Computed values

Within r2SCAN meta-GGA, Cl diffusing interstitially in InP (path: the lowest for long-range travel, charge -1) (remark: this method missed its lab check) is found to have a pressure derivative of the migration barrier, dE_m/dP of 3.1 Å3, a strain derivative of the migration barrier for biaxial strain in the (001) plane (tensile positive), minimum over orientations of -31 meV/%, a dE_m/dε for in-plane biaxial strain, (001) plane (ε > 0 in tension, max. over orientations) of -3 meV/%, a lowest (signed) strain coefficient of the migration energy among orientations, under uniaxial tension along [110] of -40 meV/% and a maximum strain derivative of the migration barrier over orientations, uniaxial stress along [110] (tensile strain positive) of 31 meV/%. Hf diffusing interstitially in alpha-quartz GeO2 (path: the lowest for long-range travel along one line, charge +4) was studied in DFT (PBEsol) (remark: a rival form or path lies close; not checked against measurements), where its pressure derivative of the migration barrier, dE_m/dP equals 4.9 Å3, its ∂Em/∂ε_biax in the (001) plane, tensile strain positive equals -52 meV/%, its lowest (signed) strain coefficient of the migration energy among orientations, under uniaxial tension along [100] equals -65 meV/% and its maximum strain derivative of the migration barrier over orientations, uniaxial stress along [100] (tensile strain positive) equals 22 meV/%. Vanadium diffusing interstitially in rhombohedral perovskite AlLaO3 (path: the lowest for long-range travel along one line, charge +2) was studied in HSE06 hybrid DFT (remark: rough, as the host's stress is far from linear; a rival form or path lies close; not checked against measurements), where its pressure derivative of the migration barrier, dE_m/dP equals 1.8 Å3. Within r2SCAN meta-GGA, Ta migration by the interstitial mechanism in HfSiO4 (I41/amd) (path: the lowest for long-range travel along one line, charge +2) (remark: a rival form or path lies close; not checked against measurements) is found to have a pressure derivative of the migration barrier, dE_m/dP of 1.1 Å3. Within DFT (PBEsol), Si diffusing interstitially in C-type Y2O3 (path: the lowest for long-range travel, charge 0) (remark: a rival form or path lies close; not checked against measurements) is found to have a pressure derivative of the migration barrier, dE_m/dP of 0.2 Å3, a strain derivative of the migration barrier for biaxial strain in the (001) plane (tensile positive), minimum over orientations of -42 meV/%, a dE_m/dε for in-plane biaxial strain, (001) plane (ε > 0 in tension, max. over orientations) of 49 meV/%, a lowest (signed) strain coefficient of the migration energy among orientations, under uniaxial tension along [110] of -43 meV/% and a maximum strain derivative of the migration barrier over orientations, uniaxial stress along [110] (tensile strain positive) of 54 meV/%. Within HSE06 hybrid DFT, Fe migration by the interstitial mechanism in wurtzite GaN (P63mc) (path: the lowest for long-range travel within one plane, charge +1) (remark: a rival form or path lies close; a loosely converged saddle; not checked against measurements) is found to have a pressure derivative of the migration barrier, dE_m/dP of 2.2 Å3. Migration of the In(Ag)–V(Ag) pair in Ag (path: the lowest for long-range travel) was studied in r2SCAN meta-GGA (remark: a rival form or path lies close; the same calculation in PBEsol missed its lab check), where its pressure derivative of the migration barrier, dE_m/dP equals 3.1 Å3, its strain derivative of the migration barrier for biaxial strain in the (111) plane (tensile positive), minimum over orientations equals -26 meV/%, its dE_m/dε for in-plane biaxial strain, (111) plane (ε > 0 in tension, max. over orientations) equals -18 meV/%, its lowest (signed) strain coefficient of the migration energy among orientations, under uniaxial tension along [100] equals -54 meV/% and its maximum strain derivative of the migration barrier over orientations, uniaxial stress along [100] (tensile strain positive) equals 23 meV/%. Cl diffusing interstitially in theta-Al2O3 (path: the lowest for long-range travel along one line, charge +1) was studied in HSE06 hybrid DFT (remark: a rival form or path lies close; not checked against measurements), where its pressure derivative of the migration barrier, dE_m/dP equals -1.3 Å3, its ∂Em/∂ε_biax in the (001) plane, tensile strain positive equals 40 meV/% and its slope of the hopping barrier versus tensile strain for uniaxial loading along [100] equals -87 meV/%.